Compound & Symmetry & Case & Theory & Remark & Result \\
\hline
V-Ni compound VNi & P4/mmm, tetragonal & (110)-oriented surface, slab thickness = 8.8 Å & DFT (PBEsol) & - & work function φ 4.40 eV \\
Ti₄V₂C₃N₃ & P3m1, trigonal & neutral C-on-N antisite defect (C(N)) (site 2 of 3), simulation box of 48 atoms & DFT (r2SCAN) & doubtful: the cells may differ in a second way, such as a distortion that only some of them made, so their differences needn't come from the stated change & density of states within about 0.4 eV of the Fermi energy 0.413 states/eV per atom \\
Ba₂HgSbBi & Cmc2₁, orthorhombic & Se at the Sb position (SeSb), site fraction 1/6 & PBEsol+D3 & doubtful: it includes the strain energy of another functional's geometry & substitutional energy -1.40 eV \\
CsRbNb2N4 & F-43m & - & BEEF-vdW & - & electron effective mass 0.36 mₑ \\
NbWCo4 & F-43m & - & DFT (PBEsol) & - & atomic volume 11.9 Å³ per atom \\
TiSnPtSe6 & P312 & sheet, 4 layers & DFT-LDA & - & theoretical E_g (direct) 0.364 eV \\
europium palladium germanide (EuPdGe₃) & I4mm, tetragonal & (100)-oriented surface, slab thickness = 6.6 Å & HISS & - & theoretical band-gap energy 0.00 eV \\
Mg₂Cd₃Se₃Te₂ & R3m, rhombohedral & (11-20)-oriented surface, slab thickness = 8.8 Å & DFT (r2SCAN) & - & E_surf 0.33 J/m2 \\
Ca-Zn-Cd compound Ca₃ZnCd₃ & Imm2, orthorhombic & - & DFT (PBEsol) & - & density of states within about 0.4 eV of the Fermi energy 0.656 states/eV per atom; G_H 17.00 GPa; E_Hill 43.99 GPa; highest phonon frequency at q = 0 for the cell used in the calculation 184.3 1/cm; Ca₃Zn₄–Ca₃Cd₄ mixing energy (Immm endmembers as reference) 1.658 meV atom⁻¹; Poisson's ratio from the Hill-averaged bulk and shear moduli 0.293 \\
Pd7Ag5 & Pmm2 & - & optPBE-vdW & - & density of states within about 0.4 eV of the Fermi energy 0.833 states/eV per atom \\
Ni-Ag-Cu compound NiAgCu₆ & Pm, monoclinic & neutral Ag monovacancy (VAg), simulation box of 32 atoms & DFT (PBEsol) & - & density of states within about 0.4 eV of the Fermi energy 0.472 states/eV per atom \\
francium potassium aluminum chloride (Fr₂KAlCl₆) & Fm-3m, cubic & - & PET-MAD-S 1.6 (machine-learned potential) & without LO-TO splitting & highest phonon wavenumber at q = 0 (without LO–TO splitting) 327 1/cm \\
Ba-Pt-Au compound BaPt₂Au₃ & P6/mmm, hexagonal & - & DFT (r2SCAN) & doubtful & density of states within about 0.4 eV of the Fermi energy 0.358 states/eV per atom \\
CoNiCu3 & R3m & - & DFT (PBEsol) & - & density of states within about 0.2 eV of the Fermi energy 0.797 states/eV per atom; spin polarisation of the electronic states near the Fermi level -40.09 %; largest on-site spin moment 1.563 μB \\
RhPd4 & R-3m & neutral Pd vacancy (next to 12 Pd), 35-atom cell, Pd-rich & DFT (r2SCAN) & - & formation energy 1.27 eV \\
Sr-Pd-In-Sn compound Sr₂Pd₃InSn₄ & P-4m2, tetragonal & neutral In self-interstitial (Inᵢ), simulation box of 30 atoms & r2SCAN+D3(BJ) & - & density of states within about 0.4 eV of the Fermi energy 0.339 states/eV per atom \\